Simulation summary

| formula | space group | case | method | remark | result |
|---|---|---|---|---|---|
| As$_{4}$Se$_{2}$S$_{3}$ | C2/c | - | PET-MAD-S 1.6+D3(BJ) (machine-learned potential) | - | formation energy -0.12 eV/atom |
| CaB$_{2}$Se$_{4}$ | I4/m | - | MS2 | - | hole mass (harmonic mean over directions) 0.783 m_e |
| InAl4P4As | Imm2 | - | r2SCAN | - | shear modulus (Hill average) 46.03 GPa; Young's modulus (Hill average) 116.7 GPa; Poisson's ratio (Hill average) 0.267; Vickers hardness (empirical estimate) 6.950 GPa; longitudinal speed of sound in a polycrystal 6.731 km/s |
| Mg$_{2}$Gd$_{3}$In | Cmmm | - | PBEsol | - | density of states within about 0.2 eV of the Fermi level 0.981 states/eV per atom; spin polarisation near the Fermi level -24.44 %; largest spin moment on one atom 6.930 μB |
| Al$_{6}$Si$_{5}$ | R$\bar{3}$c | 10 GPa | SCAN | - | hole mass (harmonic mean over directions) 0.370 m_e |
| W3Pd2 | I4/mmm | - | r2SCAN | doubtful | lattice constant c 21.03 Å |
| GaScO$_{3}$ | Cmcm | - | SevenNet-0 (machine-learned potential) | - | shear modulus (Hill average) 74.28 GPa; Young's modulus (Hill average) 197.8 GPa; Poisson's ratio (Hill average) 0.331; longitudinal speed of sound in a polycrystal 7.391 km/s; transverse speed of sound in a polycrystal 3.713 km/s; elastic Debye temperature 574.9 K |
| W3Se2Te4 | P-6m2 | - | rev-vdW-DF2 | - | formation energy -0.18 eV/atom |